DFT results

Compound & Case & Method & Remark & log10 of the equilibrium fractional coverage by the intact molecule at 250 °C, ignoring reactions \\
\hline
H-terminated Si(100)-(2×1), one H per surface dimer atom & dicarbonyl(cyclopentadienyl)(ethyl)ruthenium adsorbed, A = 1.18 nm², P = 10 Pa & transition-state theory on optB88-vdW//r2SCAN+rVV10 & not checked against measurements & -7.8 \\
amorphous Al2O3 with 7.2 OH per nm² & tricarbonyl(cycloheptatriene)molybdenum adsorbed on a full inhibitor layer of ethanol (bound by EtOH + OH* → C2H5O* + H2O; 5.4 per nm²), 1.11 nm² cell, gas at 10 Pa & transition-state theory on HSE06-D3(BJ)//r2SCAN+rVV10 & not checked against measurements; one patch of a glass that a learned potential made; the slab has a lower form; with estimated vibrations & -8.5 \\
amorphous Si3N4 with 4.3 NH2 and 4.3 NH per nm² & bis(cyclopentadienyl)dimethylhafnium adsorbed on a full inhibitor layer of acetylacetone (enol) (bound by Hacac + NH2* → C5H7O2* + NH3; 3.4 per nm²), less one molecule per cell,, 1.16 nm² cell, gas at 10 Pa & transition-state theory on rev-vdW-DF2//r2SCAN+rVV10 & not checked against measurements; one patch of a glass that a learned potential made; the slab has a lower form; with estimated vibrations & -8.0 \\
bare TiN(100) & W(CO)6 adsorbed, 1.16 nm² cell, gas at 10 Pa & transition-state theory on rev-vdW-DF2//r2SCAN+rVV10 & not checked against measurements & -4.8 \\
amorphous SiO2 with 4.1 OH/nm² & HfCl4 adsorbed on a full inhibitor layer of (3-aminopropyl)triethoxysilane (bound by APTES + H* → SiC7H18NO2* + C2H6O; 1.4 per nm²), less one molecule per cell,, A = 1.45 nm², P = 10 Pa & transition-state theory on r2SCAN+rVV10 & not checked against measurements; one patch of a glass that a learned potential made; the slab has a lower form; with estimated vibrations & 0.0 \\
amorphous Ta2O5 with 4.7 OH/nm² & butylphosphonic acid adsorbed, A = 1.27 nm², P = 10 Pa & transition-state theory on HSE06-D3(BJ)//r2SCAN+rVV10 & not checked against measurements; one patch of a glass that a learned potential made; the slab has a lower form & 0.0 \\
clean Cu(111) & bis(ethylcyclopentadienyl)ruthenium adsorbed on a full inhibitor layer of ethanethiol (bound by EtSH → C2H5S* + ½ H2; 6.1 per nm²), A = 1.48 nm², P = 10 Pa & transition-state theory on optB88-vdW//r2SCAN+rVV10 & not checked against measurements; with estimated vibrations & -9.2 \\
clean W(110) & tetrakis(dimethylamido)hafnium adsorbed on a full inhibitor layer of hexafluoroacetylacetone (enol) (bound by Hhfac → C5HO2F6* + ½ H2; 2.0 per nm²), less one molecule per cell,, A = 1.48 nm², P = 10 Pa & transition-state theory on rev-vdW-DF2//r2SCAN+rVV10 & not checked against measurements; with estimated vibrations & -7.5 \\
amorphous HfO2 with 6.7 OH per nm² & tetrakis(dimethylamido)hafnium adsorbed on a full inhibitor layer of acetic acid (bound by AcOH + OH* → C2H3O2* + H2O; 6.7 per nm²), 1.19 nm² cell, gas at 10 Pa & transition-state theory on rev-vdW-DF2//r2SCAN+rVV10 & not checked against measurements; one patch of a glass that a learned potential made; with estimated vibrations & -14.2 \\
pristine C54-TiSi2(001) & HfCl4 adsorbed on a full inhibitor layer of aniline (bound by aniline → C6H6N* + H*; 4.5 per nm²), A = 1.57 nm², P = 10 Pa & transition-state theory on rev-vdW-DF2//r2SCAN+rVV10 & not checked against measurements; the slab has a lower form; with estimated vibrations & -11.7 \\
clean Ru(0001) & HfCl4 adsorbed on a full inhibitor layer of trimethylamine (bound by NMe3 → C3H8N* + ½ H2; 3.2 per nm²), A = 1.57 nm², P = 10 Pa & transition-state theory on r2SCAN+rVV10 & not checked against measurements; it binds more strongly between the inhibitors; rates may be too high at low temperature; with estimated vibrations & -9.1 \\
clean Pt(111) & butanethiol adsorbed, A = 1.07 nm², P = 10 Pa & transition-state theory on optB88-vdW//r2SCAN+rVV10 & not checked against measurements; its electronic state is in doubt & 0.0 \\
amorphous WO3 with 4.1 OH per nm² (a model of tungsten's native oxide) & bis(acetylacetonato)dioxomolybdenum adsorbed, 1.46 nm² cell, gas at 10 Pa & transition-state theory on optB88-vdW//r2SCAN+rVV10 & not checked against measurements; one patch of a glass that a learned potential made & -0.4 \\
amorphous Si2N2O surface terminated with 1.7 NH2, 3.4 OH and 3.4 NH groups per nm² & HfCl4 adsorbed, A = 1.18 nm², P = 10 Pa & transition-state theory on r2SCAN+rVV10 & not checked against measurements; includes a surface proton's move; one patch of a glass that a learned potential made; the slab has a lower form & 0.0 \\
clean Mo(110) & tricarbonyl(trimethylenemethane)ruthenium adsorbed on a full inhibitor layer of butanal (bound by butanal → C4H7O* + ½ H2; 5.9 per nm²), A = 1.54 nm², P = 10 Pa & transition-state theory on optB88-vdW//r2SCAN+rVV10 & not checked against measurements; with estimated vibrations & -8.9 \\
AlN(0001), with NH2 on three in four of the top Al atoms and NH3 on the rest & butanethiol adsorbed, 1.00 nm² cell, gas at 10 Pa & transition-state theory on HSE06-D3(BJ)//r2SCAN+rVV10 & not checked against measurements; the polar slab has an unscreened field & -8.2 \\
hydroxylated (-111) surface of monoclinic ZrO2, with 4.5 bridging OH groups per nm² & butylphosphonic acid adsorbed, A = 1.33 nm², P = 10 Pa & transition-state theory on optB88-vdW//r2SCAN+rVV10 & not checked against measurements; includes a rearrangement of the surface & 0.0 \\